Calculated properties

Σ5 (310)[001] symmetric tilt grain boundary in CsCl-type RuAl containing interstitial H, areal solute density 1/0.84 nm⁻² by DFT-PBEsol (remark: not checked against measurements) → Rice-Wang change in the work of separation per solute atom (negative if embrittling) (solute left where the cleavage finds it) -0.59 eV
O interstitial at the coincidence-lattice interface between Si-terminated CoSi2(111) and Ti(0001), 1 solute per 0.86 nm², 7:12 surface unit cell match, twist angle 10.9°, Ti strain -2.2% and -2.2% by DFT-PBEsol (remark: the same calculation in r2SCAN missed its lab check; an idealized interface, with no sites tried inside the Ti; the partner has distorted; the fracture surfaces are metastable; the interface was relaxed in a higher electronic state; the conductor would break within itself first) → Rice-Wang change in the work of separation per solute atom (negative if embrittling) (solute on the Ti fracture surface) -0.34 eV
cobalt at the Σ13 (510)[001] symmetric tilt boundary of face-centered cubic Cu, areal solute density 1/0.98 nm⁻² by RPBE (remark: only its sign in r2SCAN was checked against measurements) → Rice-Wang change in the work of separation per solute atom (negative if embrittling) (solute left where the cleavage finds it) 0.20 eV
sulfur at the Σ9 (221)[1-10] symmetric tilt grain boundary in fcc rhodium, areal solute density 1/0.87 nm⁻² by DFT-r2SCAN (remark: only its sign was checked against measurements; the host has moments that may be an artifact) → Rice-Wang change in the work of separation per solute atom (negative if embrittling) (solute at its most stable site on either fracture surface) -1.88 eV, change in the work of separation per area (solute at its most stable site on either fracture surface) -0.35 J/m²
Σ5 (310)[001] symmetric tilt grain boundary in CsCl-type RhAl containing interstitial O, areal solute density 1/0.84 nm⁻² by DFT-PBEsol (remark: not checked against measurements) → Rice-Wang change in the work of separation per solute atom (negative if embrittling) (solute left where the cleavage finds it) -0.47 eV
S at a Ni site of the [-111] Σ7 (321) symmetric tilt grain boundary in NiAl with the CsCl structure, areal solute density 1/0.92 nm⁻² by DFT-PBEsol (remark: not checked against measurements) → Rice-Wang change in the work of separation per solute atom (negative if embrittling) (solute left where the cleavage finds it) -1.73 eV
Al substituting for Co at the coincidence interface of Si-terminated CoSi2(111) with Ta-terminated WC-type TaN(0001), Γ = 1/0.86 atoms/nm², 7:12 interface supercell, twisted by 10.9°, TaN lattice strained -2.2% and -2.2% by DFT-PBEsol (remark: the same calculation in r2SCAN missed its lab check; an idealized interface, with no sites tried inside the TaN; the conductor would break within itself first) → Rice-Wang change in the work of separation per solute atom (negative if embrittling) (solute on the CoSi2 fracture surface) -0.59 eV
B substitution for Si at the (131) TB of C54 TiSi2, areal solute density 1/0.73 nm⁻², indices referred to a cell with a < b < c by DFT-PBEsol (remark: not checked against measurements) → Rice-Wang change in the work of separation per solute atom (negative if embrittling) (solute at its most stable site on either fracture surface) -0.09 eV
As substituting for Si at the coincidence interface of tetragonal MoSi2(110) with Si-terminated 3C-SiC(111), Γ = 1/0.71 atoms/nm², 4:9 interface supercell, twisted by 0.1°, SiC lattice strained -2% and -2.3% by DFT-r2SCAN (remark: this method missed its lab check; an idealized interface, with no sites tried inside the SiC; includes a transfer of charge that parted faces wouldn't have) → Rice-Wang change in the work of separation per solute atom (negative if embrittling) (solute on the SiC fracture surface) -1.41 eV, change in the work of separation per area (solute on the SiC fracture surface) -0.32 J/m²
W at the coincidence interface of Rh(111) with Ti-terminated TiN(111), one solute atom per 1.00 nm², matched at 16:13 surface cells, rotated by 13.9°, TiN strained by -0.4% and -0.4% by DFT-r2SCAN (remark: this method missed its lab check; an idealized interface, with no sites tried inside the TiN; the conductor would break within itself first) → Rice-Wang change in the work of separation per solute atom (negative if embrittling) (solute on the TiN fracture surface) 3.77 eV, change in the work of separation per area (solute on the TiN fracture surface) 0.60 J/m²
interstitial B at the metastable form of the Σ5 (310)[001] symmetric tilt grain boundary in θ-CuAl2, areal solute density 1/0.91 nm⁻² by DFT-r2SCAN (remark: not checked against measurements) → Rice-Wang change in the work of separation per solute atom (negative if embrittling) (solute at its most stable site on either fracture surface) 0.25 eV, change in the work of separation per area (solute at its most stable site on either fracture surface) 0.04 J/m², free-surface segregation energy from an interstitial site in bulk CuAl2 (negative if bound) (solute at its most stable site on either fracture surface) -0.52 eV
W-site P at the commensurate tetragonal WSi2(110)/TiN(111) heterointerface, Ti-terminated on the TiN side, Γ = 1/0.71 atoms/nm², 4:9 interface supercell, twisted by 0.2°, TiN lattice strained 1.2% and 0.4% by RPBE (remark: the same calculation in r2SCAN missed its lab check; an idealized interface, with no sites tried inside the TiN; the conductor would break within itself first) → Rice-Wang change in the work of separation per solute atom (negative if embrittling) (solute on the TiN fracture surface) -2.56 eV
boron at the Σ7 (321)[-111] symmetric tilt grain boundary in fcc iridium, areal solute density 1/0.83 nm⁻² by DFT-PBEsol (remark: only its sign in r2SCAN was checked against measurements) → Rice-Wang change in the work of separation per solute atom (negative if embrittling) (solute at its most stable site on either fracture surface) -0.01 eV
C at the Rh(111)/TaN(0001) coincidence interface with N-terminated WC-type TaN, Γ = 1/1.00 atoms/nm², 16:13 interface supercell, twisted by 13.9°, TaN lattice strained 1.5% and 1.5% by DFT-PBEsol (remark: the same calculation in r2SCAN missed its lab check; an idealized interface, with no sites tried inside the TaN; the fracture surfaces are metastable) → Rice-Wang change in the work of separation per solute atom (negative if embrittling) (solute on the Rh fracture surface) -0.59 eV
Cu substituting for Si at the Σ5 (310)[001] symmetric tilt grain boundary in fluorite NiSi2, one solute atom per 0.92 nm² by DFT-r2SCAN (remark: not checked against measurements; the fracture surfaces are metastable; the cut leaves faces that lie above the crystal's plain ones) → Rice-Wang change in the work of separation per solute atom (negative if embrittling) (solute left where the cleavage finds it) 1.21 eV, change in the work of separation per area (solute left where the cleavage finds it) 0.21 J/m², free-surface segregation energy from a substitutional site in bulk NiSi2 (negative if bound) (solute left where the cleavage finds it) 1.61 eV
interfacial Cl in the Cu(111)/Ti-TiN(111) coincidence interface (Ti-terminated TiN), Γ = 1/0.66 atoms/nm², 4:3 interface supercell, twisted by 30°, TiN lattice strained -2.4% and -2.4% by DFT-r2SCAN (remark: this method missed its lab check; an idealized interface, with no sites tried inside the TiN; the conductor would break within itself first) → Rice-Wang change in the work of separation per solute atom (negative if embrittling) (solute on the TiN fracture surface) -4.41 eV, change in the work of separation per area (solute on the TiN fracture surface) -1.06 J/m²
interstitial B at the coincidence interface of Al3Sc(111) with Ta-terminated WC-type TaN(0001), one solute atom per 0.87 nm², matched at 1:4 surface cells, rotated by 0°, TaN strained by -1.6% and -1.6% by RPBE (remark: the same calculation in r2SCAN missed its lab check; an idealized interface, with no sites tried inside the TaN; the conductor would break within itself first) → Rice-Wang change in the work of separation per solute atom (negative if embrittling) (solute on the TaN fracture surface) -0.47 eV
Si solute at the Σ5(210)[001] STGB in bcc W, areal solute density 1/0.90 nm⁻² by DFT-PBEsol (remark: only its sign in r2SCAN was checked against measurements) → Rice-Wang change in the work of separation per solute atom (negative if embrittling) (solute at its most stable site on either fracture surface) -0.62 eV
B substituting for Si at the coincidence interface of C54 TiSi2(001) with Ta-terminated WC-type TaN(0001), one solute atom per 1.38 nm², matched at 7:19 surface cells, rotated by 4.2°, TaN strained by -1.2% and -1.8%, with a the shortest axis and c the longest by DFT-PBEsol (remark: the same calculation in r2SCAN missed its lab check; an idealized interface, with no sites tried inside the TaN; the conductor would break within itself first) → Rice-Wang change in the work of separation per solute atom (negative if embrittling) (solute on the TaN fracture surface) 0.67 eV
F at the coincidence interface of Ir(111) with Al-terminated α-Al2O3(0001), one solute atom per 0.77 nm², matched at 3:1 surface cells, rotated by 30°, Al2O3 strained by -1.1% and -1.1% by DFT-r2SCAN (remark: this method missed its lab check; an idealized interface, with no sites tried inside the Al2O3; the cell's two interfaces act on each other across the thin layer) → Rice-Wang change in the work of separation per solute atom (negative if embrittling) (solute on the Ir fracture surface) -2.13 eV, change in the work of separation per area (solute on the Ir fracture surface) -0.44 J/m²
Mo at the coincidence interface of Ru(0001) with Al-terminated α-Al2O3(0001), one solute atom per 0.76 nm², matched at 3:1 surface cells, rotated by 30°, Al2O3 strained by -1.6% and -1.6% by DFT-PBEsol (remark: the same calculation in r2SCAN missed its lab check; an idealized interface, with no sites tried inside the Al2O3; the cell's two interfaces act on each other across the thin layer) → Rice-Wang change in the work of separation per solute atom (negative if embrittling) (solute on the Ru fracture surface) 0.04 eV
Ta at the Σ11 (113)[1-10] symmetric tilt grain boundary in bcc Mo, areal solute density 1/0.99 nm⁻² by DFT-PBEsol (remark: only its sign in r2SCAN was checked against measurements) → Rice-Wang change in the work of separation per solute atom (negative if embrittling) (solute left where the cleavage finds it) 0.54 eV
Ir(111)/bcc Ta(110) CSL heterointerface containing Th, 1 solute per 0.77 nm², 6:5 surface unit cell match, twist angle 19.5°, Ta strain 0.8% and -1.3% by DFT-r2SCAN (remark: this method missed its lab check; an idealized interface, with no sites tried inside the Ta; the conductor would break within itself first) → Rice-Wang change in the work of separation per solute atom (negative if embrittling) (solute on the Ta fracture surface) -0.23 eV, change in the work of separation per area (solute on the Ta fracture surface) -0.05 J/m²
C11b-WSi2 (112)[1-10] STGB with interstitial B, areal solute density 1/0.82 nm⁻² by DFT-PBEsol (remark: not checked against measurements) → Rice-Wang change in the work of separation per solute atom (negative if embrittling) (solute at its most stable site on either fracture surface) -0.49 eV
P at the coincidence-site-lattice (CSL) interface of Cu(111) and trigonal Ta2N(0001) with Ta termination, Γ = 1/0.72 atoms/nm², 13:9 interface supercell, twisted by 13.9°, Ta2N lattice strained -1.2% and -1.2% by DFT-r2SCAN (remark: this method missed its lab check; an idealized interface, with no sites tried inside the Ta2N; the conductor would break within itself first) → Rice-Wang change in the work of separation per solute atom (negative if embrittling) (solute on the Ta2N fracture surface) -1.46 eV, change in the work of separation per area (solute on the Ta2N fracture surface) -0.33 J/m²
H interstitial at the coincidence interface between tetragonal WSi2(110) and Ta-terminated TaN(0001) (WC structure), Γ = 1/0.71 atoms/nm², 4:9 interface supercell, twisted by 0.2°, TaN lattice strained 3.1% and 2.3% by RPBE (remark: the same calculation in r2SCAN missed its lab check; an idealized interface, with no sites tried inside the TaN; the conductor would break within itself first) → Rice-Wang change in the work of separation per solute atom (negative if embrittling) (solute on the WSi2 fracture surface) -0.57 eV
interfacial B at coincident Ru(0001)/TaN(0001) (WC type, N-terminated), Γ = 1/1.01 atoms/nm², 16:13 interface supercell, twisted by 13.9°, TaN lattice strained 2.2% and 2.2% by DFT-PBEsol (remark: the same calculation in r2SCAN missed its lab check; an idealized interface, with no sites tried inside the TaN; the fracture surfaces are metastable) → Rice-Wang change in the work of separation per solute atom (negative if embrittling) (solute on the TaN fracture surface) -1.81 eV
S at the coincidence-lattice interface between Ir(111) and Si-terminated 3C-SiC(111), Γ = 1/0.77 atoms/nm², 4:3 interface supercell, twisted by 30°, SiC lattice strained 1.9% and 1.9% by DFT-PBEsol (remark: the same calculation in r2SCAN missed its lab check; an idealized interface, with no sites tried inside the SiC; the conductor would break within itself first) → Rice-Wang change in the work of separation per solute atom (negative if embrittling) (solute on the Ir fracture surface) -3.84 eV
S→Al substitution (S in place of Al) at the Σ3 (111)[1-10] symmetric tilt GB in CsCl-structure IrAl, areal solute density 1/0.62 nm⁻² by RPBE (remark: not checked against measurements; the fracture surfaces are metastable) → Rice-Wang change in the work of separation per solute atom (negative if embrittling) (solute at its most stable site on either fracture surface) -2.80 eV
N in an interstitial site at the commensurate Al3Sc(111)/low-quartz SiO2(0001) interface with O termination on the SiO2 side, Γ = 1/0.87 atoms/nm², 3:4 interface supercell, twisted by 30°, SiO2 lattice strained 1.7% and 1.7% by DFT-r2SCAN (remark: this method missed its lab check; an idealized interface, with no sites tried inside the SiO2; the partner has distorted; a lower structure may exist; the conductor would break within itself first; the fracture surfaces are metastable; the bare oxygen-rich face may have a lower form) → Rice-Wang change in the work of separation per solute atom (negative if embrittling) (solute on the Al3Sc fracture surface) 0.71 eV, change in the work of separation per area (solute on the Al3Sc fracture surface) 0.13 J/m²
interfacial Si in the Rh(111)/Si3N4(0001) coincidence interface (beta polymorph of Si3N4), Γ = 1/1.56 atoms/nm², 25:3 interface supercell, twisted by 30°, Si3N4 lattice strained 2% and 2% by RPBE (remark: the same calculation in r2SCAN missed its lab check; an idealized interface, with no sites tried inside the Si3N4; includes a transfer of charge that parted faces wouldn't have) → Rice-Wang change in the work of separation per solute atom (negative if embrittling) (solute on the Si3N4 fracture surface) 2.21 eV
Ru at the coincidence-lattice interface between Cu(111) and Si-terminated 3C-SiC(111), Γ = 1/0.72 atoms/nm², 13:9 interface supercell, twisted by 13.9°, SiC lattice strained -1.4% and -1.4% by DFT-PBEsol (remark: the same calculation in r2SCAN missed its lab check; an idealized interface, with no sites tried inside the SiC; the conductor would break within itself first) → Rice-Wang change in the work of separation per solute atom (negative if embrittling) (solute on the Cu fracture surface) 1.12 eV